Simulation summary

Calculations on MgSn2O5 (Cmcm) with r²SCAN yield an average discharge voltage to a 1.5 V cutoff vs. Li metal of 1.96 V, a Li storage capacity down to 1.5 V of 209 mAh/g, a relative volume change upon reaction with lithium down to 1.5 V of 15 % and a maximum relative contribution of tin reduction to the capacity of 100 %. Calculations on K2SnO3 (Pnma) with r²SCAN yield an average discharge voltage to a 1.5 V cutoff vs. Li metal of 1.62 V, a Li storage capacity down to 1.5 V of 128 mAh/g, a relative volume change upon reaction with lithium down to 1.5 V of 17 % and a maximum relative contribution of tin reduction to the capacity of 100 %. Calculations on LiCuO2 (C2/m) with r²SCAN yield an average discharge voltage to a 1.5 V cutoff vs. Li metal of 2.26 V, a Li storage capacity down to 1.5 V of 785 mAh/g, a relative volume change upon reaction with lithium down to 1.5 V of 59 % and a maximum relative contribution of copper reduction to the capacity of 100 %.